Calculated properties

compound, system, method, remark, result
monoclinic HfO2(001) between Ti3AlC(001) electrodes, "Ti atom (bonded to 1 O at 2.03 Å, 1 H at 2.06 Å, 1 C at 2.13 Å and 3 Al at 2.71 to 3.05 Å; bonded to the added H; in the electrode's outer plane) at interstitial H (1.8 Å into the monoclinic HfO2(001) from the electrode's outer plane) in a stack", PBEsol ΔSCF on r2SCAN geometries, atoms' shifts narrowly missed their lab check; one small model of the interface; the stack's own moments are left out, change in the same atom's Ti 2p binding energy on introducing the defect 0.04 eV; initial-state contribution to the Ti 2p core-level shift relative to the same atom without the defect 0.11 eV; final-state relaxation contribution to the Ti 2p BE shift vs. the same atom with no defect -0.07 eV
beta-silicon nitride, "substitutional Al on the Si site adjacent to substitutional Ti on the Si site, charge -1, atom: Ti with 4 N at 1.83 to 1.90 Å, part of the defect", PBEsol ΔSCF on r2SCAN geometries, "such values missed their lab check, which had only other elements", Ti 2p core-level binding energy shift relative to substitutional Ti on the Si site in charge state 0 -0.66 eV
baddeleyite-type hafnium dioxide, "substitutional Sn on the Hf site adjacent to substitutional Ti on the Hf site, charge 0, atom: Ti with 7 O at 1.90 to 2.31 Å, part of the defect", PBEsol ΔSCF on r2SCAN geometries, "such values missed their lab check, which had only other elements", Ti 2p core-level binding energy shift relative to substitutional Ti on the Hf site in charge state 0 -0.03 eV
4H-silicon carbide, "substitutional P on the Si site adjacent to substitutional Ti on the Si site, 4H polytype, charge +1, on the Si site with 4 C at 1.88 to 1.89 Å, atom: Ti with 4 C at 1.99 to 2.05 Å, part of the defect", r2SCAN ΔSCF, "such values missed their lab check, which had only other elements", "Ti 2p core-level binding energy shift relative to substitutional Ti on the Si site in charge state 0 0.47 eV; initial-state term of ΔEB(Ti 2p) (reference: Ti on the Si site, defect charge 0) 0.49 eV; final-state contribution to the Ti 2p core-level shift relative to Ti on the Si site in charge state 0 -0.02 eV"